| compound | system | method | remark | stable charge state at the VBM of amorphous InGaZnO4 [e] | stable defect charge for the Fermi level at the bottom of the conduction band of amorphous InGaZnO4 [e] |
|---|---|---|---|---|---|
| an O vacancy near the interface of amorphous SiO2 on amorphous InGaZnO4 | 3.3 Å into the amorphous InGaZnO4 from interface 1 | TASK | one site in one model; shallow levels aren't counted; includes a wider rearrangement of the stack; a lower structure may be missing | 2 | 0.00 |